zinc-blende CdS (F-43m) was studied in PBEsol, where its computed band gap equals 1.00 eV. Measurements on CdS (F-43m) find a band gap of 2.4 eV (zincblende, 300 K, direct).

Within PBE+D3(BJ), VPtS2Se2 (P3m1) is found to have a net magnetic moment of 0.18 μB per atom.